With DFT-PBEsol, we obtain for a (001)-oriented MgY2F8 surface (space group C2/m) (t_film = 12.9 Å) a surface formation energy of 0.66 J m-2.